{"compound": "Hf0.5Zr0.5O2 (polar orthorhombic Pca2₁) doped with Be on 3.12% of the cation sublattice and charge-balanced by vacancies on 1.56% of O sites", "system": "clamped to the polar phase's (111) plane at +2% biaxial strain, in its own lowest orientation, one quasi-random Zr16Hf15BeO63 cell", "method": "r2SCAN+rVV10", "mean qB(Be) [e]": 1.75, "mean qB(Hf) [e]": 2.73, "mean qB(Zr) [e]": 2.69, "mean qB(O) [e]": -1.36}